formula & case & functional & remark & Ir 4f7/2 core-level binding energy relative to E$_F$ (calibrated against one experimental peak) [eV] & Ir 4f7/2 binding energy shift relative to the substrate peak [eV] & initial-state contribution to the Ir 4f7/2 core-level shift relative to the substrate peak [eV] & Ir 4f7/2 core-level shift from the substrate line (final-state part only) [eV] \\
\hline
Ir(111) with a quarter monolayer of O adsorbed at fcc hollows in a (2×2) pattern & surface Ir atom (bonded to 9 Ir, and to Co of the adsorbate; 1.2 Å below the adsorbate-free surface's top heavy atom) beside intact adsorbed CoCp(CO)2, coverage 0.98 per nm² & r2SCAN ΔSCF on r2SCAN+rVV10 geometries & its lab check passed, but had no case like this; at best metastable, as a reacted form is lower; a bond of the surface opens & 60.29 & -0.52 & -0.50 & -0.02 \\